First-principles data

DFT (r2SCAN) predicts that Sr3MgHf2Zr2Sb8 (C2/m) has a Mg2HfZrSb4–Sr2HfZrSb4 mixing energy (P2/m endmembers as reference) of 23.71 meV atom⁻¹.